DFT results

According to r2SCAN+rVV10, the Y₂BiO₂(001)/CdTe(110) interface has a shortest distance across the interface of 3.14 angstrom and an interfacial dipole energy of -0.88 eV.
According to r2SCAN meta-GGA, MgAu on ZnS(001) has an interfacial energy per unit area (γ_int) of -0.13 J m⁻².
At the r2SCAN with HSE06 band edges level, the NiSb–6H-SiC(000-1) interface (remark: this method failed its lab check) shows a Schottky barrier Φn of 1.17 eV and a Schottky barrier Φp of 1.74 eV.
At the r2SCAN+rVV10 level, the Cu₂CdSnTe₄(101)/RbBr(110) interface shows a work per unit area to separate the interface into two free surfaces of 0.33 J m⁻², a shortest distance across the interface of 2.74 angstrom and an interfacial dipole energy of 1.49 eV.
At the r2SCAN+rVV10 with HSE06 band edges level, CaCd₂As₂(10-11) with an AgAlSe₂(110) overlayer shows a valence band offset ΔEv (positive if lower in CaCd₂As₂) of -0.93 eV and a conduction band offset ΔEc (positive if lower in CaCd₂As₂) of 0.48 eV.
According to r2SCAN meta-GGA, the V₃Pd–ZnTe(001) interface has an interfacial energy per unit area (γ_int) of 1.07 J m⁻².
According to HSE06 hybrid DFT, interstitial fluorine segregated at the PtSi(001)/Si(001) interface (sheet concentration of 0.84×10¹⁴ atoms/cm²) (remark: another sort of site lies lower; an idealized interface; the same calculation in r2SCAN failed its lab check) has an energy change on moving from the main interface site to an interstitial site in the bulk of silicon of 1.88 eV, an energy of an interstitial at the interface relative to the main interface site of 0.00 eV and an energy difference, bulk interstitial in PtSi minus principal interface site of 2.80 eV.
According to r2SCAN+rVV10 with HSE06 band edges, R-3m GeSb2Te4(0001) on P21/m ZrSe3(001) has a valence band offset ΔEv (positive if lower in ZrSe₃) of 0.89 eV.